- sinoite (disilicon dinitride oxide), point defect Bi_Si, q = -2, S = 1/2, approximately C1 symmetry: PBEsol on HSE06 geometries (remark: this charge is never the stable one) N↑ − N↓ summed over all Bi atoms 0.51 electrons, N↑ − N↓ summed over all N atoms 0.32 electrons, N↑ − N↓ summed over all O atoms 0.11 electrons, N↑ − N↓ summed over all Si atoms 0.06 electrons
- Si dangling bond with two Si back bonds and one O back bond near the Si(001)/HfO2 interface after S addition, 0.5 Å below the upper HfO2/Si(001) interface (interface 1), in the Si: HSE06 (remark: one site in one model; the passivant also bonds to other atoms; the defect moves or rebonds away from this site) net magnetic moment (spin only) in charge state +1 0.00 Bohr magnetons, shortest bond length of the S atom, to Si, charge state +1 2.040 Å, intrinsic atomic orbital (IAO) partial charge of S in charge state +1 -0.28 e